| formula | symmetry | case | method | remark | result |
|---|---|---|---|---|---|
| hexagonal molybdenum phosphide | P-6m2, #187 | La impurity, element-rich limits at μi = μi(pure element) or where a vacancy formation energy reaches zero, other compounds neglected | r2SCAN meta-GGA | this method missed its lab check; this route is in doubt | equilibrium activation energy of diffusion by Mo vacancies, from its most stable site (Mo-rich) 5.79 eV; equilibrium activation energy of diffusion by Mo vacancies, from its most stable site (P-rich) 4.38 eV |
| tetragonal molybdenum disilicide | I4/mmm, #139 | V impurity, element-rich limits at μi = μi(pure element) or where a vacancy formation energy reaches zero, other compounds neglected | RPBE on r2SCAN geometries | the same calculation in r2SCAN missed its lab check; may not be converged with the cell's size; this route is in doubt | equilibrium activation energy of diffusion by Mo vacancies, from its most stable site (Mo-rich) 9.40 eV; equilibrium activation energy of diffusion by Mo vacancies, from its most stable site (Si-rich) 8.02 eV |
| cubic Mo-Al compound Mo3Al | Pm-3n, #223 | Pd impurity, element-rich limits at μi = μi(pure element) or where a vacancy formation energy reaches zero, other compounds neglected | PBEsol on r2SCAN geometries | the same calculation in r2SCAN missed its lab check; this route is in doubt | equilibrium activation energy of diffusion by Mo vacancies, from its most stable site (Mo-rich) 6.35 eV; equilibrium activation energy of diffusion by Mo vacancies, from its most stable site (Al-rich) 5.45 eV |
| MoC | P-6m2 | dissolved Be, rich limits set by the pure elements or spontaneous vacancies, ignoring other compounds | RPBE on r2SCAN geometries | the same calculation in r2SCAN missed its lab check | equilibrium activation energy of diffusion by Mo vacancies, from its most stable site (Mo-rich) 11.02 eV; equilibrium activation energy of diffusion by C vacancies, from its most stable site (Mo-rich) 5.44 eV; equilibrium activation energy of diffusion by Mo vacancies, from its most stable site (C-rich) 10.28 eV; equilibrium activation energy of diffusion by C vacancies, from its most stable site (C-rich) 6.17 eV |